[HSE06 ΔSCF on r²SCAN geometries] non-crystalline In–Ga–Zn oxide with [In]:[Ga]:[Zn] = 2:1:1, O atom (neighbours Ga at 1.84 Å (which has 4 O), In at 2.13 Å (6 O), In at 2.19 Å (6 O); 2.58 Å from the defect) at interstitial H (charge -1; as H on metal; nearest metals In at 1.8 Å, Ga at 2.6 Å, Zn at 2.7 Å, Zn at 2.7 Å and In at 2.7 Å) (remark: not checked against measurements; a learned potential made the glass; usually not the lowest form at this charge; includes a lasting rearrangement of the glass; without the cell's charged background, about 0.2 eV higher per unit of positive charge): EB(O 1s) − ⟨EB(O 1s, defect-free film)⟩ = -0.61 eV
[ωB97M-V//ωB97X-D3(BJ)] gaseous RuCl3(NH2), name: amidotrichlororuthenium: singlet–triplet splitting ΔEST (triplet minus singlet, no ZPE) = 0.30 eV
[r²SCAN-D4//ωB97X-D3(BJ)] the gas-phase dissociation Hf(OMe)4(OH2) → Hf(OMe)4 + H2O (remark: not checked against measurements): bond cleavage energy at 0 K = 0.45 eV
[DD-r²SCAN] beta-gallium(III) oxide, copper-on-gallium substitution, on the Ga site with 6 O neighbours at a mean 2.00 Å, net spin 2 μB at charge 0 and 1 μB at charge -1 (remark: such barriers missed their lab check, and real ones can be far lower): Eb (Marcus), electron capture, q = 0 = 0.76 eV
[r²SCAN+rVV10] tetragonal HfO2:Ce (P42/nmc, Ce at 6.25% of cations), clamped to the polar phase's (111) plane at -1% biaxial strain, in its own lowest orientation, one quasi-random Hf30Ce2O64 cell (remark: the tetragonal cell is distorted, and is tetragonal only on average): effective coordination number of Ce = 6.8, average bond length of Ce = 2.269 Å, effective coordination number of Hf = 6.2, average bond length of Hf = 2.116 Å, effective coordination number of O = 3.2, average bond length of O = 2.126 Å
[RPBE//r²SCAN+rVV10] clean (110) facet of W, inhibitor layer of acetylacetone (enol) (bound by Hacac → C5H7O2* + ½ H2), 1.48 nm² cell (remark: r2SCAN+rVV10 missed its lab check on layers' densities and losses; this form may be reached only by further steps): number of molecules per unit area at saturation (until sites run out or further molecules gain over 2.0 eV less than the first) = 2.7 molecules per nm²
[DD-r²SCAN] Si2N2O (Cmc21), Sn on Si's site, net spin 1 μB at charge -1 and 0 μB at charge -2 (remark: one charge is never the lowest (negative U); one vibration describes it poorly; such values missed their lab check): Huang–Rhys factor in charge state -1, starting from the geometry of charge state -2 = 68, effective phonon energy ħΩ in charge state -1, along the -1/-2 configuration coordinate = 31 meV, Huang–Rhys factor in charge state -2, starting from the geometry of charge state -1 = 38, effective phonon energy ħΩ in charge state -2, along the -1/-2 configuration coordinate = 48 meV, full width at half maximum of the emission band at 0 K for hole capture at charge -2 = 0.59 eV
[transition-state theory on ωB97M-V//r²SCAN+rVV10] methylated a-SiO2 representing SiOCH, with surface densities of 2.8 nm⁻² for Si-CH3 and 1.4 nm⁻² for OH, reaction O-H* + AlMe3 → O-AlMe2* + CH4 (AlMe3 = trimethylaluminium), 1.45 nm² cell, gas at 10 Pa (remark: r2SCAN+rVV10 missed its lab check on sticking probabilities; one patch of a glass that a learned potential made; the slab may have a lower form): log10 of the net turnover frequency in s⁻¹ at 150 °C, neglecting competing reactions = 4.3, log10 of the net turnover frequency in s⁻¹ at 250 °C, neglecting competing reactions = 3.6, log10 of the net turnover frequency in s⁻¹ at 350 °C, neglecting competing reactions = 2.9, log10 of the net turnover frequency in s⁻¹ at 450 °C, neglecting competing reactions = 2.4